Calculated properties

Within r2SCAN+SOC, BeGeN2 [I-42d] (remark: doubtful: it includes the strain energy of another functional's geometry) is found to have a ΔH_f of -0.8 eV per atom.
Within MN12-SX, KAlS2 [No. 15] is found to have a median ħω of optical transitions of 7.721 eV.